| Crystal | Space group | System | Functional | Remark | Electron band mass [m_0] |
|---|---|---|---|---|---|
| ordered Ga0.25Al0.75As0.75Sb0.25 | R3m, rhombohedral | - | optPBE-vdW | - | 0.07 |
| CsKPdC2 | P3m1 | - | LDA | - | 0.50 |
| Ga4Al2N3P3 | P3m1 | - | HISS | - | 0.21 |
| CsBrCl2 | R-3m | - | PBEsol | - | 0.88 |
| CdMg6S7 | R3m | - | PBEsol | - | 0.26 |
| K2CdBr3Cl | Cm | - | r2SCAN | - | 0.39 |
| KClF6 | R-3, rhombohedral | - | WC | doubtful | 3.11 |
| SrCuCl4 | I4/mcm | - | HSE06 | not the ground state | 1.10 |
| W2S3Te | Imm2 | - | rVV10 | doubtful: the gap is so narrow that the bands may be inverted | 0.45 |
| AlInSiS | Cc, monoclinic | - | PBEsol | doubtful | 0.27 |
| Sr2LuBiO6 | C2/m, monoclinic | - | AM05 | - | 0.44 |
| NaBHfO4 | I-4 | - | r2SCAN | - | 0.58 |
| Ru4As6BiP | Cm, monoclinic | - | HSEsol | - | 0.63 |
| Cd6Te5Se | P31m, trigonal | - | GLLB-SC | - | 0.09 |
| LuScV2O8 | I-4m2, tetragonal | - | HISS | - | 1.06 |
| ordered AgAl0.5Ga0.5O2 | P-6m2, hexagonal | superlattice with 2/2 periodicity | r2SCAN | - | 0.47 |
| Cu2CoCrO4 | C2/m, monoclinic | - | HISS | doubtful | 1.08 |
| NaAgGa2Te4 | I-4 | - | r2SCAN | - | 0.14 |
| Ga2Si2S3O3 | P1, triclinic | - | optB88-vdW | - | 0.66 |
| LiZrIrSn | F-43m, cubic | - | mTASK | - | 0.50 |
| Na2CaPbCl6 | R3, rhombohedral | - | vdW-DF3-opt1 | - | 1.36 |
| PbTl2Se2O8 | R-3m, rhombohedral | - | PBEsol | - | 0.60 |
| MgCu2HfTe4 | I-42m, tetragonal | - | PBEsol | - | 0.43 |
| SrSiN2 | I-42d, tetragonal | - | r2SCAN | - | 1.06 |